Mg14HfAl (space group #38)
functional: r²SCAN
Hf 5d electron count per atom (filled states): 3.9
centroid of the occupied Hf 5d PDOS (EF = 0): -1.34 eV
Al 3p electron count per atom (filled states): 3.3
centroid of the occupied Al 3p PDOS (EF = 0): -2.60 eV

Y3Ir2In (space group P4/mmm)
functional: r²SCAN
In 5p electron count per atom (filled states): 2.3
centroid of the occupied In 5p PDOS (EF = 0): -2.09 eV

La2RuIr3Sb4 (space group #115)
functional: r²SCAN
La 5d electron count per atom (filled states): 2.2
centroid of the occupied La 5d PDOS (EF = 0): -2.65 eV
La 4f electron count per atom (filled states): 0.2
centroid of the occupied La 4f PDOS (EF = 0): -1.87 eV
Ru 4d electron count per atom (filled states): 7.6
centroid of the occupied Ru 4d PDOS (EF = 0): -2.24 eV

Fr4IBr3 (space group #65)
functional: r2SCAN+rVV10
I 5p electron count per atom (filled states): 5.7
occupied I 5p band center relative to the valence band maximum: -0.17 eV
Br 4p electron count per atom (filled states): 5.8
occupied Br 4p band center relative to the valence band maximum: -0.58 eV